Calculated properties

crystal & space group & case & functional & result \\
\hline
rhombohedral MgMnCo$_{2}$ & R$\bar{3}$m & - & HSEsol & magnetization M 0.9 μB/atom \\
TiAs2O6F2 & P-3m1 & on the lattice of TiP2O6F2 & HSE06+D3 & calculated bandgap energy 4.6 eV \\
monoclinic LuCuSSe & C2/m & - & PET-OMat-S+D3(BJ) (machine-learned potential) & cell volume per atom 20 Å^3/atom \\
tetragonal Hg$_{2}$GeTe$_{4}$ & I$\bar{4}$ & -2% (100) biaxial strain & r²SCAN & strain energy 3.341 meV atom⁻¹; average in-plane normal stress (+ tensile, − compressive) -0.786 GPa \\